First-principles data

When tetragonal tribarium tungstate (I4_1/a) (temperature: 200) is calculated with Boltzmann equation in r2SCAN+U, the mean lattice thermal conductivity at 200 K by the Boltzmann equation in r2SCAN+U is 0.96 W/(m K), the lattice thermal conductivity in its worst direction at 200 K by the Boltzmann equation in r2SCAN+U is 0.86 W/(m K), the ratio of the best direction's lattice thermal conductivity to the worst's at 200 K by the Boltzmann equation in r2SCAN+U is 1.16, the mean width of the phonons, as a share of their frequency, at 200 K by the Boltzmann equation in r2SCAN+U is 3.73 % and the share of the lattice thermal conductivity that is tunnelling between modes at 200 K by the Boltzmann equation in r2SCAN+U is 45.41 %.